Relaxed structures from a DFT study of As on Ga's site at the Ga core of the 30° Shockley partial in GaP (F-43m)

They can include metastable forms and reference structures, such as a clean host or a free molecule. Learned potentials proposed many of the starting structures, and made any amorphous part.

The defect in the perfect supercell (AsGa287P288), relaxed in r2SCAN:
576
Lattice="20.0321 -18.8864 0 20.0321 18.8864 0 0 0 15.4207" pbc="T T T"
P 20.033 -16.528 0.001
Ga 22.259 -15.739 0.001
P 15.581 -13.38 0
P 22.26 -13.378 0
Ga 17.806 -12.593 0.001
Ga 24.486 -12.591 0.001
P 11.129 -10.23 0.001
P 17.806 -10.232 0
P 24.488 -10.229 -0.001
Ga 13.355 -9.443 0.001
Ga 20.032 -9.444 0
Ga 26.715 -9.444 0.003
P 13.354 -7.083 0.001
P 20.029 -7.083 0
Ga 8.903 -6.295 0.001
Ga 15.58 -6.296 0
Ga 22.253 -6.296 0.001
P 35.624 -3.97 0.02
P 8.904 -3.934 0.001
P 15.58 -3.935 0
P 22.256 -3.935 0
P 28.926 -3.928 -0.001
Ga 4.453 -3.147 0.002
Ga 11.129 -3.147 0.001
Ga 17.806 -3.148 0
Ga 24.481 -3.146 0
P 4.453 -0.786 0.001
P 11.13 -0.787 0.001
P 17.806 -0.788 0.001
P 24.482 -0.786 -0.001
P 37.837 -0.794 0.002
Ga 6.679 0.001 0.001
Ga 13.355 0 0.001
Ga 20.032 0 0
Ga 26.707 0.002 0
Ga 33.389 -0.006 0.003
P 6.68 2.362 0.001
P 13.356 2.36 0.003
P 20.032 2.361 0.002
P 26.709 2.363 0
P 33.387 2.356 -0.001
Ga 15.582 3.147 0.004
Ga 22.257 3.149 0.001
Ga 35.613 3.145 0.001
Ga 8.906 3.151 0.001
Ga 28.934 3.152 0.001
P 8.91 5.513 0.002
P 15.584 5.505 0.009
P 22.259 5.509 0.003
P 28.935 5.512 0.001
Ga 11.139 6.301 0.008
Ga 17.808 6.298 0.005
Ga 24.483 6.296 0.002
Ga 31.162 6.296 0.001
P 11.166 8.658 0.02
P 17.806 8.657 0.009
P 24.485 8.657 0.003
Ga 20.031 9.442 0.006
Ga 26.709 9.444 0.002
Ga 13.378 9.544 0.037
P 20.037 11.803 0.009
P 26.71 11.805 0.002
Ga 15.494 12.536 0.037
Ga 22.26 12.59 0.004
P 22.26 14.952 0.003
Ga 17.805 15.728 0.009
Ga 20.031 18.884 0.001
Ga 28.947 -6.28 0.055
Ga 31.151 -3.164 0.055
Ga 18.92 -15.74 1.928
P 18.92 -13.379 1.928
P 25.599 -13.378 1.928
Ga 14.468 -12.592 1.928
Ga 21.146 -12.591 1.928
P 14.468 -10.231 1.928
P 21.147 -10.23 1.927
P 27.826 -10.23 1.929
Ga 10.016 -9.443 1.929
Ga 16.693 -9.444 1.928
Ga 23.373 -9.444 1.927
P 10.016 -7.082 1.929
P 16.692 -7.083 1.928
P 23.373 -7.083 1.923
P 30.085 -7.082 1.941
Ga 12.241 -6.295 1.928
Ga 18.917 -6.296 1.927
Ga 25.601 -6.296 1.923
Ga 32.351 -6.35 1.852
P 32.286 -3.969 1.941
P 5.566 -3.934 1.929
P 12.242 -3.935 1.928
P 18.918 -3.935 1.928
P 25.595 -3.935 1.925
Ga 34.5 -3.152 1.925
Ga 7.791 -3.147 1.929
Ga 14.467 -3.148 1.928
Ga 21.143 -3.147 1.927
Ga 27.818 -3.145 1.935
P 1.114 -0.788 1.929
P 7.791 -0.786 1.929
P 14.468 -0.788 1.929
P 21.144 -0.787 1.928
P 27.822 -0.785 1.926
P 34.502 -0.791 1.929
Ga 3.339 0 1.929
Ga 10.017 0.001 1.929
Ga 16.694 -0.001 1.929
Ga 23.369 0.001 1.927
Ga 30.05 -0.004 1.923
Ga 36.727 -0.003 1.928
P 3.34 2.361 1.928
P 10.018 2.362 1.929
P 16.695 2.358 1.931
P 23.37 2.362 1.928
P 30.049 2.358 1.924
P 36.727 2.359 1.928
Ga 5.566 3.148 1.929
Ga 12.245 3.147 1.931
Ga 18.919 3.148 1.93
Ga 25.595 3.15 1.928
Ga 32.275 3.146 1.927
P 12.248 5.505 1.933
P 18.921 5.508 1.932
P 25.596 5.51 1.929
P 32.275 5.507 1.927
Ga 7.793 6.296 1.928
Ga 14.473 6.298 1.935
Ga 21.145 6.296 1.931
Ga 27.822 6.298 1.929
P 14.475 8.65 1.937
P 21.147 8.656 1.932
P 27.822 8.658 1.929
Ga 10.02 9.445 1.925
Ga 16.694 9.443 1.942
Ga 23.371 9.444 1.931
P 16.702 11.8 1.937
P 23.374 11.804 1.931
Ga 18.919 12.586 1.936
Ga 25.598 12.592 1.93
P 18.925 14.948 1.934
Ga 21.147 15.737 1.931
P 26.715 -7.082 3.848
Ga 28.945 -6.298 3.849
Ga 31.167 -3.155 3.849
P 31.163 -0.792 3.849
P 13.362 11.799 3.842
P 20.033 -16.527 3.856
Ga 22.259 -15.739 3.856
P 15.581 -13.379 3.855
P 22.259 -13.378 3.855
Ga 17.807 -12.592 3.855
Ga 24.485 -12.591 3.855
P 11.129 -10.23 3.856
P 17.807 -10.231 3.855
P 24.485 -10.23 3.854
Ga 13.355 -9.444 3.855
Ga 20.033 -9.444 3.854
Ga 26.711 -9.443 3.854
P 13.354 -7.083 3.855
P 20.032 -7.083 3.853
Ga 8.904 -6.295 3.857
Ga 15.578 -6.296 3.855
Ga 22.258 -6.296 3.851
P 8.904 -3.934 3.856
P 15.58 -3.935 3.855
P 22.257 -3.935 3.853
P 28.938 -3.936 3.854
P 35.615 -3.941 3.855
Ga 4.454 -3.147 3.857
Ga 11.129 -3.147 3.856
Ga 17.805 -3.148 3.855
Ga 24.482 -3.147 3.853
P 4.453 -0.786 3.856
P 11.13 -0.787 3.856
P 17.806 -0.787 3.857
P 24.483 -0.786 3.853
P 37.839 -0.789 3.856
Ga 0.001 -0.001 3.856
Ga 6.678 0 3.856
Ga 13.356 -0.001 3.857
Ga 20.031 0.001 3.855
Ga 26.708 0.002 3.854
Ga 33.388 -0.002 3.854
P 6.679 2.361 3.856
P 13.357 2.358 3.858
P 20.032 2.361 3.857
P 26.709 2.362 3.854
P 33.388 2.36 3.855
Ga 8.905 3.148 3.856
Ga 15.583 3.145 3.859
Ga 22.257 3.149 3.856
Ga 28.935 3.148 3.852
Ga 35.614 3.147 3.855
P 8.906 5.509 3.856
P 15.585 5.502 3.861
P 22.258 5.509 3.858
P 28.936 5.509 3.854
Ga 11.133 6.297 3.857
Ga 17.809 6.293 3.862
Ga 24.483 6.297 3.857
Ga 31.161 6.295 3.855
P 11.136 8.657 3.855
P 17.813 8.652 3.864
P 24.484 8.658 3.858
Ga 13.368 9.442 3.859
Ga 20.036 9.442 3.862
Ga 26.709 9.446 3.856
P 20.04 11.802 3.861
P 26.71 11.806 3.858
Ga 15.586 12.58 3.859
Ga 22.262 12.59 3.86
P 22.261 14.951 3.858
Ga 17.806 15.735 3.857
Ga 32.277 -6.297 5.746
Ga 18.92 -15.74 5.783
P 18.92 -13.379 5.783
P 25.598 -13.378 5.783
Ga 14.468 -12.591 5.783
Ga 21.146 -12.592 5.783
P 14.468 -10.231 5.783
P 21.145 -10.231 5.782
P 27.824 -10.23 5.782
Ga 10.017 -9.443 5.783
Ga 16.694 -9.444 5.782
Ga 23.37 -9.444 5.781
P 10.017 -7.082 5.784
P 16.691 -7.083 5.781
P 23.369 -7.083 5.778
P 30.05 -7.083 5.778
Ga 12.242 -6.295 5.784
Ga 18.916 -6.296 5.779
Ga 25.595 -6.295 5.772
P 5.566 -3.934 5.785
P 12.242 -3.935 5.784
P 18.917 -3.935 5.782
P 25.596 -3.934 5.779
P 32.276 -3.936 5.778
Ga 34.503 -3.151 5.778
Ga 7.791 -3.147 5.784
Ga 14.468 -3.148 5.784
Ga 21.142 -3.147 5.78
Ga 27.823 -3.148 5.78
P 1.114 -0.787 5.784
P 7.791 -0.787 5.784
P 14.468 -0.788 5.784
P 21.144 -0.787 5.782
P 27.822 -0.786 5.779
P 34.5 -0.789 5.782
Ga 3.34 0 5.784
Ga 10.017 0 5.784
Ga 16.694 -0.001 5.785
Ga 23.368 0.002 5.78
Ga 30.047 0.001 5.773
Ga 36.726 -0.001 5.782
P 3.34 2.361 5.784
P 10.017 2.361 5.784
P 16.695 2.36 5.788
P 23.37 2.362 5.783
P 30.048 2.363 5.779
P 36.726 2.36 5.783
Ga 5.566 3.148 5.783
Ga 12.243 3.147 5.784
Ga 18.92 3.147 5.787
Ga 32.274 3.149 5.781
Ga 25.595 3.15 5.781
P 12.245 5.507 5.785
P 18.921 5.507 5.79
P 25.597 5.511 5.783
P 32.274 5.509 5.782
Ga 7.792 6.296 5.782
Ga 14.473 6.29 5.787
Ga 21.146 6.295 5.787
Ga 27.822 6.3 5.78
P 14.474 8.647 5.789
P 21.147 8.656 5.79
P 27.823 8.659 5.783
Ga 10.02 9.442 5.778
Ga 16.698 9.44 5.789
Ga 23.372 9.443 5.787
P 16.705 11.801 5.789
P 23.373 11.804 5.788
Ga 18.927 12.588 5.787
Ga 25.598 12.591 5.786
P 18.922 14.95 5.785
Ga 21.147 15.738 5.785
P 20.033 -16.526 7.711
Ga 22.259 -15.739 7.711
P 15.581 -13.378 7.711
P 22.258 -13.379 7.71
Ga 17.807 -12.592 7.71
Ga 24.484 -12.592 7.71
P 11.13 -10.229 7.711
P 17.806 -10.231 7.71
P 24.483 -10.231 7.709
Ga 13.356 -9.443 7.711
Ga 20.031 -9.444 7.709
Ga 26.708 -9.444 7.707
P 13.355 -7.082 7.711
P 20.025 -7.084 7.706
P 26.704 -7.082 7.702
Ga 8.904 -6.295 7.712
Ga 15.58 -6.296 7.71
Ga 22.247 -6.295 7.701
Ga 28.93 -6.298 7.698
P 8.904 -3.934 7.712
P 15.58 -3.935 7.711
P 22.254 -3.934 7.707
P 28.935 -3.934 7.708
P 35.616 -3.936 7.709
Ga 4.453 -3.148 7.712
Ga 11.13 -3.147 7.712
Ga 17.806 -3.148 7.71
Ga 24.479 -3.145 7.704
Ga 31.162 -3.142 7.699
P 4.452 -0.787 7.712
P 11.13 -0.787 7.712
P 17.807 -0.788 7.712
P 24.481 -0.785 7.707
P 31.159 -0.781 7.702
P 37.84 -0.788 7.711
Ga 0.002 -0.001 7.711
Ga 6.678 0 7.712
Ga 13.356 0 7.712
Ga 20.032 0 7.711
Ga 26.705 0.004 7.704
Ga 33.387 0.002 7.707
P 6.678 2.361 7.711
P 13.356 2.36 7.713
P 20.033 2.36 7.713
P 26.708 2.364 7.708
P 33.388 2.362 7.709
Ga 8.904 3.147 7.711
Ga 15.582 3.148 7.716
Ga 22.258 3.148 7.712
Ga 35.614 3.148 7.71
Ga 28.931 3.158 7.701
P 8.904 5.508 7.71
P 15.582 5.509 7.719
P 22.259 5.508 7.714
P 28.934 5.516 7.707
Ga 11.131 6.293 7.711
Ga 17.808 6.295 7.717
Ga 24.485 6.296 7.712
Ga 31.162 6.297 7.71
P 11.131 8.653 7.708
P 17.807 8.656 7.72
P 24.486 8.657 7.714
Ga 13.358 9.434 7.708
Ga 20.033 9.442 7.717
Ga 26.711 9.444 7.712
P 13.371 11.793 7.654
P 20.032 11.803 7.719
P 26.711 11.805 7.713
Ga 15.59 12.591 7.708
Ga 22.258 12.59 7.716
P 22.259 14.951 7.713
Ga 17.81 15.738 7.711
Ga 18.921 -15.739 9.638
P 18.919 -13.379 9.638
P 25.596 -13.379 9.638
Ga 14.469 -12.59 9.638
Ga 21.145 -12.593 9.638
P 14.468 -10.23 9.639
P 21.144 -10.232 9.637
P 27.82 -10.232 9.636
Ga 10.017 -9.443 9.639
Ga 16.694 -9.444 9.638
Ga 23.369 -9.445 9.636
P 10.017 -7.082 9.639
P 16.693 -7.083 9.638
P 23.352 -7.084 9.628
P 30.042 -7.086 9.626
Ga 12.242 -6.295 9.639
Ga 18.918 -6.296 9.637
Ga 25.568 -6.292 9.613
Ga 32.286 -6.304 9.554
P 5.565 -3.934 9.64
P 12.242 -3.935 9.639
P 18.918 -3.935 9.638
P 25.589 -3.932 9.631
P 32.275 -3.927 9.626
Ga 7.791 -3.147 9.639
Ga 14.468 -3.148 9.639
Ga 21.143 -3.148 9.636
Ga 27.813 -3.141 9.629
Ga 34.499 -3.143 9.628
P 1.113 -0.788 9.639
P 7.791 -0.787 9.639
P 14.468 -0.787 9.639
P 21.145 -0.787 9.638
P 27.818 -0.78 9.631
P 34.501 -0.784 9.636
Ga 3.339 -0.001 9.639
Ga 10.017 0 9.639
Ga 16.694 0 9.64
Ga 23.37 0.001 9.636
Ga 30.036 0.027 9.614
Ga 36.728 0 9.638
P 3.339 2.36 9.639
P 10.017 2.361 9.639
P 16.695 2.361 9.642
P 23.371 2.361 9.639
P 30.044 2.38 9.629
P 36.727 2.361 9.638
Ga 5.565 3.146 9.639
Ga 12.244 3.146 9.64
Ga 18.92 3.147 9.641
Ga 25.596 3.15 9.637
Ga 32.276 3.15 9.636
P 12.244 5.508 9.64
P 18.921 5.508 9.643
P 25.597 5.51 9.639
P 32.275 5.511 9.638
Ga 7.791 6.293 9.638
Ga 14.469 6.298 9.647
Ga 21.146 6.295 9.642
Ga 27.823 6.298 9.638
P 21.147 8.656 9.644
P 27.823 8.658 9.64
Ga 10.012 9.443 9.628
Ga 16.696 9.442 9.649
Ga 23.372 9.443 9.641
P 23.372 11.804 9.643
Ga 18.918 12.589 9.647
Ga 25.597 12.591 9.641
P 18.921 14.95 9.64
Ga 21.147 15.737 9.64
P 14.465 8.666 9.651
P 16.684 11.804 9.651
P 26.649 -7.092 11.544
Ga 28.855 -6.303 11.53
Ga 31.142 -3.069 11.53
P 31.15 -0.727 11.544
P 13.396 11.775 11.499
P 20.032 -16.527 11.567
Ga 22.258 -15.741 11.567
P 15.582 -13.376 11.566
P 22.257 -13.38 11.566
Ga 17.808 -12.591 11.566
Ga 24.482 -12.595 11.566
P 11.13 -10.23 11.567
P 17.807 -10.23 11.566
P 24.48 -10.235 11.566
Ga 26.704 -9.451 11.562
Ga 13.355 -9.443 11.566
Ga 20.032 -9.444 11.566
P 13.355 -7.082 11.566
P 20.03 -7.083 11.566
Ga 8.904 -6.295 11.567
Ga 15.58 -6.296 11.566
Ga 22.254 -6.295 11.564
P 8.904 -3.934 11.567
P 15.581 -3.935 11.566
P 22.256 -3.935 11.564
P 28.924 -3.927 11.559
P 35.619 -3.929 11.56
Ga 4.452 -3.148 11.568
Ga 11.13 -3.147 11.567
Ga 17.806 -3.148 11.566
Ga 24.48 -3.147 11.562
P 4.452 -0.787 11.567
P 11.13 -0.787 11.567
P 17.807 -0.788 11.567
P 24.483 -0.786 11.564
P 37.839 -0.787 11.567
Ga 0.002 -0.001 11.568
Ga 6.678 0 11.567
Ga 13.356 0 11.567
Ga 20.032 0 11.566
Ga 26.707 0.004 11.562
Ga 33.392 0.007 11.562
P 6.678 2.361 11.567
P 13.356 2.361 11.568
P 20.033 2.36 11.568
P 26.709 2.363 11.565
P 33.391 2.366 11.566
Ga 8.904 3.146 11.567
Ga 22.258 3.148 11.567
Ga 15.581 3.15 11.569
Ga 28.934 3.151 11.565
Ga 35.616 3.15 11.566
P 8.904 5.508 11.567
P 15.581 5.511 11.574
P 22.259 5.508 11.569
P 28.936 5.511 11.566
Ga 11.132 6.285 11.57
Ga 17.808 6.295 11.571
Ga 24.484 6.296 11.567
Ga 31.162 6.296 11.566
P 11.126 8.648 11.56
P 17.809 8.655 11.574
P 24.485 8.657 11.569
Ga 13.356 9.396 11.61
Ga 20.033 9.443 11.571
Ga 26.71 9.444 11.567
P 20.03 11.804 11.575
P 26.71 11.805 11.568
Ga 15.626 12.605 11.61
Ga 22.256 12.59 11.57
P 22.259 14.951 11.569
Ga 17.818 15.739 11.57
As 31.69 -5.882 12.481
Ga 18.919 -15.742 13.495
P 18.919 -13.38 13.494
P 25.6 -13.375 13.494
Ga 14.469 -12.591 13.494
Ga 21.145 -12.593 13.494
P 14.468 -10.23 13.494
P 21.144 -10.232 13.493
P 27.832 -10.219 13.492
Ga 10.017 -9.443 13.494
Ga 16.694 -9.444 13.494
Ga 23.37 -9.445 13.494
P 10.017 -7.082 13.494
P 16.692 -7.083 13.493
P 23.364 -7.084 13.495
P 29.967 -7.111 13.492
Ga 12.242 -6.295 13.494
Ga 18.918 -6.296 13.493
Ga 25.586 -6.293 13.493
P 5.566 -3.934 13.495
P 12.242 -3.935 13.494
P 18.919 -3.935 13.493
P 25.592 -3.934 13.491
P 32.274 -3.848 13.492
Ga 34.556 -3.166 13.514
Ga 7.791 -3.147 13.495
Ga 14.468 -3.148 13.494
Ga 21.143 -3.147 13.493
Ga 27.814 -3.142 13.484
P 1.114 -0.787 13.495
P 7.791 -0.786 13.494
P 14.468 -0.787 13.494
P 21.145 -0.787 13.493
P 27.82 -0.783 13.492
P 34.493 -0.8 13.492
Ga 3.34 0.001 13.495
Ga 10.017 0.001 13.495
Ga 16.694 0 13.494
Ga 23.37 0.001 13.492
Ga 30.043 0.009 13.493
Ga 36.724 -0.006 13.496
P 3.341 2.362 13.494
P 10.018 2.361 13.495
P 16.694 2.361 13.496
P 23.371 2.361 13.494
P 30.047 2.367 13.495
P 36.724 2.356 13.494
Ga 5.567 3.149 13.495
Ga 12.244 3.148 13.496
Ga 18.92 3.148 13.496
Ga 25.596 3.149 13.493
Ga 32.275 3.149 13.494
P 12.246 5.508 13.499
P 18.92 5.508 13.498
P 25.597 5.51 13.495
P 32.275 5.509 13.494
Ga 7.796 6.299 13.496
Ga 14.471 6.299 13.507
Ga 21.145 6.296 13.496
Ga 27.822 6.298 13.494
P 14.469 8.656 13.536
P 21.146 8.656 13.498
P 27.823 8.658 13.495
Ga 10.052 9.396 13.514
Ga 16.693 9.444 13.499
Ga 23.371 9.443 13.496
P 16.695 11.803 13.536
P 23.372 11.804 13.496
Ga 18.917 12.587 13.507
Ga 25.597 12.591 13.495
P 18.922 14.949 13.499
Ga 21.146 15.738 13.496
P 13.283 11.855 15.278
P 26.721 -7.081 15.412
P 31.164 -0.798 15.412
